r²SCAN predicts that K₃EuGe₂O₇ (P6₃/mmc, No. 194) has an atomic volume of 17.8 Å3/atom.

r²SCAN predicts that La₄Rh₂In₅ (P2/m, No. 10) has an atomic volume of 27.2 Å3/atom.